r²SCAN+rVV10 predicts that Cs3Ta2Ni3S8 in C2 has a net spin moment (with spin-orbit coupling) of 2.99 μB per formula unit.

r²SCAN gives Tl2UOs3O12 in R-3m a net spin moment (with spin-orbit coupling) of 0.64 μB per formula unit.

r²SCAN predicts that La2Sc4Sn3O2 in I4/mmm has a net spin moment (with spin-orbit coupling) of 1.75 μB per formula unit.

r²SCAN predicts that La2PdSn2 in C2/m has a net spin moment (with spin-orbit coupling) of 0.18 μB per formula unit.